Calculated properties

## Ta14WMo (P4/mmm, tetragonal), neutral Ta vacancy (VTa) (site 2 of 5), 32-atom simulation cell
DFT-HSE06 results
DOS near E_F (about ±0.4 eV): 0.945 states/eV per atom

## HfCuZn (P31m, trigonal)
AM05 results
DOS near E_F (about ±0.4 eV): 0.635 states/eV per atom

## Cr3Au5 (Cmmm), Mn substituting for Cr (next to 8 Au and 4 Cr), 1 in 12
DFT-r2SCAN results
remark: not the ground state
DOS near E_F (about ±0.4 eV): 0.517 states/eV per atom
spin polarization P close to the Fermi level: 34.20 %
total magnetization of the cell: 51.71 μ_B
maximum site-projected spin moment: 4.325 μ_B

## ZrPtSe2Te2 (P3m1)
rVV10 results
DOS near E_F (about ±0.4 eV): 0.384 states/eV per atom

## C15 NbCr2 (Fd-3m), Ga substituting for Nb, 1 in 8
TM results
DOS near E_F (about ±0.4 eV): 0.867 states/eV per atom

## ZrMo2ReS8 (Pmm2), In substituting for Mo (site 2 of 2), 1 in 4
rVV10 results
DOS near E_F (about ±0.4 eV): 0.466 states/eV per atom

## Y3PbC (Pm-3m, cubic), Sb atom occupying a Pb lattice site (SbPb), 1/8 substitution
MGGAC results
DOS near E_F (about ±0.4 eV): 0.442 states/eV per atom

## TiMo2RuN4 (P-3m1, trigonal), C atom occupying a N lattice site (CN) (next to 3 Mo and 3 Ti), 1/16 substitution
DFT-r2SCAN results
remark: doubtful: the cells may differ in a second way, such as a distortion that only some of them made, so their differences needn't come from the stated change
DOS near E_F (about ±0.4 eV): 0.588 states/eV per atom

## MgFeIr2 (P4/mmm, tetragonal), neutral Ir vacancy (VIr), 32-atom simulation cell
AM05 results
DOS near E_F (about ±0.4 eV): 0.892 states/eV per atom
total magnetization of the cell: 0.001 μ_B
maximum site-projected spin moment: 2.228 μ_B

## Y2Ru3RhSi4 (P-4m2, tetragonal), neutral Rh-on-Ru antisite (RhRu) (site 3 of 3), 30-atom simulation cell
DFT-HSE06 results
DOS near E_F (about ±0.4 eV): 0.314 states/eV per atom

## LaCoPdP2 (Cmme), Pt substituting for Pd, 1 in 6
DFT-r2SCAN results
DOS near E_F (about ±0.4 eV): 0.422 states/eV per atom

## ZrNi2Si2 (I4/mmm, tetragonal), Pd atom occupying a Zr lattice site (PdZr), 1/5 substitution
HSE03 results
DOS near E_F (about ±0.4 eV): 0.413 states/eV per atom

## Zr4Zn2In5 (P2/m, monoclinic), Hg atom occupying a Zn lattice site (HgZn), 16.7% Hg doping
SOGGA results
DOS near E_F (about ±0.4 eV): 0.500 states/eV per atom

## Sr3MgN (R-3m, rhombohedral)
r2SCAN-L results
DOS near E_F (about ±0.4 eV): 0.814 states/eV per atom

## Au4Cu3In (C2/m, monoclinic), neutral Au-on-In antisite (AuIn), 32-atom simulation cell
AM05 results
remark: doubtful
DOS near E_F (about ±0.4 eV): 0.314 states/eV per atom

## Ti8Sn (I4/mmm), neutral Sn-on-Ti antisite (next to 2 Sn and 10 Ti), 27-atom cell
DFT (LDA) results
DOS near E_F (about ±0.4 eV): 1.288 states/eV per atom

## A15 W3Si (Pm-3n, cubic), neutral H interstitial defect (H(i)), 32-atom simulation cell
DFT-r2SCAN results
DOS near E_F (about ±0.4 eV): 0.407 states/eV per atom

## Cu8Al3 (C2/m, monoclinic), Pb atom occupying an Al lattice site (PbAl) (next to 1 Al and 11 Cu), 16.7% Pb doping
DFT (LDA) results
DOS near E_F (about ±0.4 eV): 0.269 states/eV per atom

## Y3Ni6Al2 (Im-3m, cubic)
AM05 results
DOS near E_F (about ±0.4 eV): 0.666 states/eV per atom

## Pt2NiAl3 (R3m, rhombohedral), Ga atom occupying an Al lattice site (GaAl) (site 2 of 3), 16.7% Ga doping
vdW-DF-cx results
DOS near E_F (about ±0.4 eV): 0.497 states/eV per atom

## SrIrSi (P4/nmm), neutral Sr vacancy, 24-atom cell
DFT-HSE06 results
DOS near E_F (about ±0.4 eV): 0.425 states/eV per atom

## L12 Fe3Ge, Ru atom occupying a Fe lattice site (RuFe), 1/24 substitution
OFR2 results
DOS near E_F (about ±0.4 eV): 0.685 states/eV per atom
spin polarization P close to the Fermi level: -28.01 %
maximum site-projected spin moment: 2.426 μ_B

## YRh2Sn (P4/mmm, tetragonal), neutral Sn vacancy (VSn), 32-atom simulation cell
DFT-r2SCAN results
DOS near E_F (about ±0.4 eV): 0.416 states/eV per atom

## anti-ThCr2Si2-type La2BiO2
AM05 results
DOS near E_F (about ±0.4 eV): 0.171 states/eV per atom